amorphous-phase InGaZnO4, Zn atom (bonded to 4 O; 3.94 Å from the defect) at interstitial H (charge -1; as H on metal; nearest metals In at 1.8 Å, Zn at 2.0 Å, In at 2.2 Å, In at 2.7 Å and Zn at 2.8 Å) by r²SCAN (remark: such values missed their lab check; a learned potential made the glass; usually not the lowest form at this charge) → electric quadrupole interaction constant C_Q(⁶⁷Zn) -29.2 MHz, quadrupolar asymmetry parameter η_Q 0.49